Task: estimate the PBEsol + dilute-defect thermodynamics result for Hf on Al's site paired with interstitial Al in Al3Hf (space group I4/mmm) (lowest such form found, D022 structure) (remark: not checked against measurements).
Answer: effective (Arrhenius) formation energy at 300 °C (stoichiometric crystal) 2.14 eV, effective (Arrhenius) formation energy at 300 °C (0.2 at.% excess Al) 3.59 eV and effective (Arrhenius) formation energy at 300 °C (0.2 at.% excess Hf) 1.34 eV

Q: What does RPBE + dilute-defect thermodynamics give for the Y self-interstitial (Y_{i}) in Al3 Y1 (space group P63/mmc) (Y interstitial sharing an Al site with the Al atom, Y-Al axis ≈ ⟨1-10⟩) (remark: not checked against measurements)?
A: The effective (Arrhenius) formation energy at 300 °C (stoichiometric crystal) is 4.66 eV, the effective (Arrhenius) formation energy at 300 °C (0.2 at.% excess Al) is 5.74 eV and the effective (Arrhenius) formation energy at 300 °C (0.2 at.% excess Y) is 2.71 eV.

Q: What does RPBE + dilute-defect thermodynamics give for interstitial Ti in TiSi (space group Pnma) (Ti-Ti dumbbell on Ti's site, lowest such form found) (remark: not checked against measurements)?
A: The effective (Arrhenius) formation energy at 300 °C (stoichiometric crystal) is 5.81 eV, the effective (Arrhenius) formation energy at 300 °C (0.2 at.% excess Si) is 7.44 eV and the effective (Arrhenius) formation energy at 300 °C (0.2 at.% excess Ti) is 4.23 eV.

Q: What does r2SCAN + dilute-defect thermodynamics give for the Al self-interstitial (Al_{i}) in zirconium trialuminide (space group Pm-3m) (Al-Al dumbbell on the Al site, approximately along ⟨001⟩) (remark: not checked against measurements)?
A: The effective (Arrhenius) formation energy at 300 °C (stoichiometric crystal) is 3.38 eV, the effective (Arrhenius) formation energy at 300 °C (0.2 at.% excess Al) is 3.16 eV and the effective (Arrhenius) formation energy at 300 °C (0.2 at.% excess Zr) is 3.65 eV.

Task: estimate the RPBE + dilute-defect thermodynamics result for Al on Pt's site in PtAl (space group P213) (remark: not checked against measurements).
Answer: effective (Arrhenius) formation energy at 300 °C (stoichiometric crystal) 2.16 eV, effective (Arrhenius) formation energy at 300 °C (0.2 at.% excess Al) 0.00 eV and effective (Arrhenius) formation energy at 300 °C (0.2 at.% excess Pt) 3.56 eV

Q: What does PBEsol + dilute-defect thermodynamics give for antisite Mo on the Al sublattice (Mo_{Al}) in Al8 Mo3 (space group C2/m) (site symmetry m, multiplicity 4, lowest of such forms found, monoclinic angle β = 101°) (remark: not checked against measurements)?
A: The effective (Arrhenius) formation energy at 300 °C (stoichiometric crystal) is 1.70 eV, the effective (Arrhenius) formation energy at 300 °C (0.2 at.% excess Al) is 3.53 eV and the effective (Arrhenius) formation energy at 300 °C (0.2 at.% excess Mo) is 0.00 eV.

Q: What does r2SCAN + dilute-defect thermodynamics give for Al on Lu's site in Al3Lu (space group Pm-3m) (remark: not checked against measurements)?
A: The effective (Arrhenius) formation energy at 300 °C (stoichiometric crystal) is 1.74 eV, the effective (Arrhenius) formation energy at 300 °C (0.2 at.% excess Al) is 0.00 eV and the effective (Arrhenius) formation energy at 300 °C (0.2 at.% excess Lu) is 3.98 eV.

Q: What does PBEsol + dilute-defect thermodynamics give for the Pt self-interstitial (Pt_{i}) in Al3 Pt2 (space group P-3m1) (most stable open-site configuration found, dumbbells excluded) (remark: not checked against measurements)?
A: The effective (Arrhenius) formation energy at 300 °C (stoichiometric crystal) is 1.21 eV, the effective (Arrhenius) formation energy at 300 °C (0.2 at.% excess Al) is 2.22 eV and the effective (Arrhenius) formation energy at 300 °C (0.2 at.% excess Pt) is 0.00 eV.

Task: estimate the PBEsol + dilute-defect thermodynamics result for a missing Al atom (v_{Al}) in nickel monoaluminide (space group Pm-3m) (remark: the same calculation in r2SCAN missed its lab check on diffusion in compounds).
Answer: effective (Arrhenius) formation energy at 300 °C (stoichiometric crystal) 1.85 eV, effective (Arrhenius) formation energy at 300 °C (0.2 at.% excess Al) 2.52 eV and effective (Arrhenius) formation energy at 300 °C (0.2 at.% excess Ni) 1.52 eV

Task: estimate the RPBE + dilute-defect thermodynamics result for Lu vacancy in LuSi (space group Cmcm) (remark: the same calculation in r2SCAN missed its lab check on diffusion in compounds).
Answer: effective (Arrhenius) formation energy at 300 °C (stoichiometric crystal) 1.85 eV, effective (Arrhenius) formation energy at 300 °C (0.2 at.% excess Lu) 3.70 eV and effective (Arrhenius) formation energy at 300 °C (0.2 at.% excess Si) 0.62 eV

Q: What does r2SCAN + dilute-defect thermodynamics give for Hf on Si's site in HfSi (space group Pnma) (remark: not checked against measurements)?
A: The effective (Arrhenius) formation energy at 300 °C (stoichiometric crystal) is 5.24 eV, the effective (Arrhenius) formation energy at 300 °C (0.2 at.% excess Hf) is 0.72 eV and the effective (Arrhenius) formation energy at 300 °C (0.2 at.% excess Si) is 8.69 eV.

Task: estimate the RPBE + dilute-defect thermodynamics result for a missing Al atom (Va_{Al}) in vanadium trialuminide (space group I4/mmm) (D0_22 phase, 2-fold Wyckoff position with site symmetry 4/mmm) (remark: the same calculation in r2SCAN missed its lab check on diffusion in compounds).
Answer: effective (Arrhenius) formation energy at 300 °C (stoichiometric crystal) 1.63 eV, effective (Arrhenius) formation energy at 300 °C (0.2 at.% excess Al) 2.02 eV and effective (Arrhenius) formation energy at 300 °C (0.2 at.% excess V) 1.34 eV

Q: What does RPBE + dilute-defect thermodynamics give for a missing Si atom (v_{Si}) in nickel monosilicide (space group Pnma) (remark: the same calculation in r2SCAN missed its lab check on diffusion in compounds)?
A: The effective (Arrhenius) formation energy at 300 °C (stoichiometric crystal) is 1.26 eV, the effective (Arrhenius) formation energy at 300 °C (0.2 at.% excess Ni) is 0.48 eV and the effective (Arrhenius) formation energy at 300 °C (0.2 at.% excess Si) is 2.36 eV.

Q: What does PBEsol + dilute-defect thermodynamics give for a missing Zr atom (v_{Zr}) in zirconium monosilicide (space group Cmcm) (remark: the same calculation in r2SCAN missed its lab check on diffusion in compounds)?
A: The effective (Arrhenius) formation energy at 300 °C (stoichiometric crystal) is 2.44 eV, the effective (Arrhenius) formation energy at 300 °C (0.2 at.% excess Si) is 0.96 eV and the effective (Arrhenius) formation energy at 300 °C (0.2 at.% excess Zr) is 4.88 eV.

Q: What does PBEsol + dilute-defect thermodynamics give for antisite Li on the Al sublattice (Li_{Al}) in Al3 Li1 (space group Pm-3m) (remark: not checked against measurements)?
A: The effective (Arrhenius) formation energy at 300 °C (stoichiometric crystal) is 0.25 eV, the effective (Arrhenius) formation energy at 300 °C (0.2 at.% excess Al) is 0.31 eV and the effective (Arrhenius) formation energy at 300 °C (0.2 at.% excess Li) is 0.19 eV.

Q: What does RPBE + dilute-defect thermodynamics give for antisite Re on the Al sublattice (Re_{Al}) in Al6 Re1 (space group Cmcm) (Wyckoff multiplicity 8, site symmetry 2..) (remark: not checked against measurements)?
A: The effective (Arrhenius) formation energy at 300 °C (stoichiometric crystal) is 2.32 eV, the effective (Arrhenius) formation energy at 300 °C (0.2 at.% excess Al) is 3.49 eV and the effective (Arrhenius) formation energy at 300 °C (0.2 at.% excess Re) is 0.48 eV.

Q: What does PBEsol + dilute-defect thermodynamics give for a missing Si atom (v_{Si}) in cobalt disilicide (space group Fm-3m) (remark: the same calculation in r2SCAN missed its lab check on diffusion in compounds)?
A: The effective (Arrhenius) formation energy at 300 °C (stoichiometric crystal) is 2.51 eV, the effective (Arrhenius) formation energy at 300 °C (0.2 at.% excess Co) is 2.21 eV and the effective (Arrhenius) formation energy at 300 °C (0.2 at.% excess Si) is 2.68 eV.

Q: What does RPBE + dilute-defect thermodynamics give for the Cu self-interstitial (Cu_{i}) in Al1 Cu1 (space group C2/m) (in an interstitial hole, non-split, lowest formation energy among the sites found, unit cell with beta = 125 deg) (remark: not checked against measurements)?
A: The effective (Arrhenius) formation energy at 300 °C (stoichiometric crystal) is 0.47 eV, the effective (Arrhenius) formation energy at 300 °C (0.2 at.% excess Al) is 0.73 eV and the effective (Arrhenius) formation energy at 300 °C (0.2 at.% excess Cu) is 0.30 eV.

Task: estimate the r2SCAN + dilute-defect thermodynamics result for Al on Pt's site in PtAl2 (space group Fm-3m) (remark: not checked against measurements).
Answer: effective (Arrhenius) formation energy at 300 °C (stoichiometric crystal) 1.30 eV, effective (Arrhenius) formation energy at 300 °C (0.2 at.% excess Al) -0.19 eV and effective (Arrhenius) formation energy at 300 °C (0.2 at.% excess Pt) 2.05 eV

Task: estimate the r2SCAN + dilute-defect thermodynamics result for antisite Al on the Sc sublattice (Al_{Sc}) in Al2 Sc1 (space group Fd-3m) (remark: not checked against measurements).
Answer: effective (Arrhenius) formation energy at 300 °C (stoichiometric crystal) 1.59 eV, effective (Arrhenius) formation energy at 300 °C (0.2 at.% excess Al) 0.00 eV and effective (Arrhenius) formation energy at 300 °C (0.2 at.% excess Sc) 3.18 eV

Task: estimate the PBEsol + dilute-defect thermodynamics result for antisite La on the Si sublattice (La_{Si}) in lanthanum disilicide (space group I41/amd) (remark: not checked against measurements).
Answer: effective (Arrhenius) formation energy at 300 °C (stoichiometric crystal) 5.91 eV, effective (Arrhenius) formation energy at 300 °C (0.2 at.% excess La) 2.82 eV and effective (Arrhenius) formation energy at 300 °C (0.2 at.% excess Si) 7.06 eV

Q: What does RPBE + dilute-defect thermodynamics give for a missing Si atom (Va_{Si}) in vanadium disilicide (space group P6222) (remark: the same calculation in r2SCAN missed its lab check on diffusion in compounds)?
A: The effective (Arrhenius) formation energy at 300 °C (stoichiometric crystal) is 1.92 eV, the effective (Arrhenius) formation energy at 300 °C (0.2 at.% excess Si) is 2.88 eV and the effective (Arrhenius) formation energy at 300 °C (0.2 at.% excess V) is 1.28 eV.

Task: estimate the r2SCAN + dilute-defect thermodynamics result for interstitial Zr in ZrAl (space group Cmcm) (in an open site, not as a dumbbell, lowest such form found) (remark: not checked against measurements; uses lower magnetic states in which it wasn't relaxed).
Answer: effective (Arrhenius) formation energy at 300 °C (stoichiometric crystal) 3.90 eV, effective (Arrhenius) formation energy at 300 °C (0.2 at.% excess Al) 4.58 eV and effective (Arrhenius) formation energy at 300 °C (0.2 at.% excess Zr) 3.22 eV

Task: estimate the RPBE + dilute-defect thermodynamics result for antisite Os on the Al sublattice (Os_{Al}) in Al3 Os2 (space group I4/mmm) (Wyckoff site of multiplicity 2 (4/mmm)) (remark: not checked against measurements; uses lower magnetic states in which it wasn't relaxed).
Answer: effective (Arrhenius) formation energy at 300 °C (stoichiometric crystal) 1.28 eV, effective (Arrhenius) formation energy at 300 °C (0.2 at.% excess Al) 2.57 eV and effective (Arrhenius) formation energy at 300 °C (0.2 at.% excess Os) 0.00 eV

Q: What does RPBE + dilute-defect thermodynamics give for the Rh self-interstitial (Rh_{i}) in Rh2 Si1 (space group Pnma) (most stable open-site configuration found, dumbbells excluded) (remark: not checked against measurements)?
A: The effective (Arrhenius) formation energy at 300 °C (stoichiometric crystal) is 3.81 eV, the effective (Arrhenius) formation energy at 300 °C (0.2 at.% excess Rh) is 3.36 eV and the effective (Arrhenius) formation energy at 300 °C (0.2 at.% excess Si) is 4.65 eV.

Q: What does r2SCAN + dilute-defect thermodynamics give for Mo vacancy in Mo5Si3 (space group I4/mcm) (site of multiplicity 4 and symmetry -42m) (remark: this method missed its lab check on diffusion in compounds)?
A: The effective (Arrhenius) formation energy at 300 °C (stoichiometric crystal) is 1.12 eV, the effective (Arrhenius) formation energy at 300 °C (0.2 at.% excess Mo) is 1.55 eV and the effective (Arrhenius) formation energy at 300 °C (0.2 at.% excess Si) is 0.48 eV.

Task: estimate the r2SCAN + dilute-defect thermodynamics result for the Ti self-interstitial (Ti_{i}) in Al2 Ti1 (space group Cmmm) (open-site interstitial, not a dumbbell, lowest such configuration found, a < b) (remark: not checked against measurements; uses lower magnetic states in which it wasn't relaxed).
Answer: effective (Arrhenius) formation energy at 300 °C (stoichiometric crystal) 4.30 eV, effective (Arrhenius) formation energy at 300 °C (0.2 at.% excess Al) 5.08 eV and effective (Arrhenius) formation energy at 300 °C (0.2 at.% excess Ti) 3.53 eV

Q: What does r2SCAN + dilute-defect thermodynamics give for the Ni self-interstitial (Ni_{i}) in nickel disilicide (space group Fm-3m) (most stable open-site configuration found, dumbbells excluded) (remark: not checked against measurements; which defect holds an off-stoichiometry is unsure)?
A: The effective (Arrhenius) formation energy at 300 °C (stoichiometric crystal) is 2.89 eV, the effective (Arrhenius) formation energy at 300 °C (0.2 at.% excess Ni) is 1.99 eV and the effective (Arrhenius) formation energy at 300 °C (0.2 at.% excess Si) is 3.48 eV.

Q: What does PBEsol + dilute-defect thermodynamics give for antisite Al on the Nb sublattice (Al_{Nb}) in niobium trialuminide (space group I4/mmm) (D0_22 structure) (remark: not checked against measurements)?
A: The effective (Arrhenius) formation energy at 300 °C (stoichiometric crystal) is 2.65 eV, the effective (Arrhenius) formation energy at 300 °C (0.2 at.% excess Al) is 0.32 eV and the effective (Arrhenius) formation energy at 300 °C (0.2 at.% excess Nb) is 4.39 eV.

Q: What does PBEsol + dilute-defect thermodynamics give for the Al self-interstitial (Al_{i}) in rhodium aluminide (space group Pm-3m) (Al-Al split interstitial at an Al site, axis close to ⟨01-1⟩) (remark: not checked against measurements)?
A: The effective (Arrhenius) formation energy at 300 °C (stoichiometric crystal) is 7.79 eV, the effective (Arrhenius) formation energy at 300 °C (0.2 at.% excess Al) is 6.86 eV and the effective (Arrhenius) formation energy at 300 °C (0.2 at.% excess Rh) is 8.75 eV.

Task: estimate the r2SCAN + dilute-defect thermodynamics result for Ru on Si's site in RuSi (space group Pm-3m) (remark: not checked against measurements).
Answer: effective (Arrhenius) formation energy at 300 °C (stoichiometric crystal) 4.51 eV, effective (Arrhenius) formation energy at 300 °C (0.2 at.% excess Ru) 3.62 eV and effective (Arrhenius) formation energy at 300 °C (0.2 at.% excess Si) 5.41 eV

Q: What does PBEsol + dilute-defect thermodynamics give for interstitial Si in CaSi (space group Cmcm) (in an open site, not as a dumbbell, lowest such form found) (remark: not checked against measurements)?
A: The effective (Arrhenius) formation energy at 300 °C (stoichiometric crystal) is 2.44 eV, the effective (Arrhenius) formation energy at 300 °C (0.2 at.% excess Ca) is 4.01 eV and the effective (Arrhenius) formation energy at 300 °C (0.2 at.% excess Si) is 1.47 eV.